With DFT (LDA), we obtain for SbSe2 (#164) (remark: doubtful: it includes the strain energy of another functional's geometry) an E_form of -0.14 eV atom⁻¹.

Calculations on Zr2IrNiGe4 (#6) with MS0 (remark: doubtful: it includes the strain energy of another functional's geometry) yield an E_form of -0.50 eV atom⁻¹.

Calculations on Sc3SbO3 (#12) with DFT (r2SCAN) (remark: doubtful: it includes the strain energy of another functional's geometry) yield an E_form of -3.01 eV atom⁻¹.

With DFT (PBEsol), we obtain for CsMg2Zn2As3 (#47) an E_form of -0.48 eV atom⁻¹.

With DFT (PBEsol), we obtain for K2MnF4 (dipotassium manganese tetrafluoride) (#139) an E_form of -2.54 eV atom⁻¹.

With DFT (PBEsol), we obtain for PbZnSe2 (I-42d) an E_form of -0.44 eV atom⁻¹.

Calculations on Pb2SnSiP4 (#82) with hybrid DFT (HSE06) yield an E_form of 0.06 eV atom⁻¹.

With SOGGA, we obtain for Zr2PdAu3Al2 (P3m1) an E_form of -0.67 eV atom⁻¹.

Calculations on Cs2Li4UO6 (P-3m1) with DFT (r2SCAN) yield an E_form of -2.29 eV atom⁻¹.

With PET-OMAD-S (machine-learned potential), we obtain for SrP (#12) an E_form of -0.88 eV atom⁻¹.

With rev-vdW-DF2, we obtain for V2GaCl6 (#12) an E_form of -1.25 eV atom⁻¹.

Calculations on Hf4NbVSe6Te6 (#1) with hybrid DFT (HSE06) (remark: doubtful: it includes the strain energy of another functional's geometry) yield an E_form of -1.07 eV atom⁻¹.

Calculations on Ca6IrO (#162) with SevenNet-l3i5 (machine-learned potential) yield an E_form of -0.72 eV atom⁻¹.

With DFT (r2SCAN), we obtain for Pb3CdS4 (#74) an E_form of -0.66 eV atom⁻¹.

Calculations on Cs2TiF2I4 (#12) with PET-MAD-S 1.6 (machine-learned potential) yield an E_form of -2.18 eV atom⁻¹.

Calculations on RuCuO3 (#148) with DFT (r2SCAN) (remark: doubtful: it includes the strain energy of another functional's geometry) yield an E_form of -0.86 eV atom⁻¹.

With PET-OMAD-S (machine-learned potential), we obtain for La5ScP6 (#12) an E_form of -1.40 eV atom⁻¹.

With DFT (r2SCAN), we obtain for AlCoF6 (#148) an E_form of -2.97 eV atom⁻¹.

Calculations on Mn2Ga2Si (#164) (in the ferromagnetic phase) with RPA@PBEsol (remark: doubtful: it includes the strain energy of another functional's geometry) yield an E_form of -0.17 eV atom⁻¹.

With DFT (r2SCAN), we obtain for TiCo7 (P-6m2) (remark: doubtful) an E_form of -0.03 eV atom⁻¹.

Calculations on NiCrSb2 (P63/mmc) with hybrid DFT (HSE06) (remark: not the ground state) yield an E_form of -0.14 eV atom⁻¹.

Calculations on AlMoCo10 (#148) with DFT (PBEsol) yield an E_form of -0.04 eV atom⁻¹.

With rSCAN, we obtain for BaAlSiF (#129) (remark: doubtful: it includes the strain energy of another functional's geometry) an E_form of -1.80 eV atom⁻¹.

Calculations on HfZrMg4 (#71) with DFT (LDA) (remark: doubtful: it includes the strain energy of another functional's geometry) yield an E_form of 0.16 eV atom⁻¹.